{"compound": "NaSr5Mn6O18", "space_group": "P63", "method": "r2SCAN", "rigidity modulus [GPa]": 73, "Young's modulus [GPa]": 186}
{"compound": "tetragonal Sc2TaPd9", "space_group": "#123", "method": "r2SCAN", "rigidity modulus [GPa]": 86, "Young's modulus [GPa]": 222}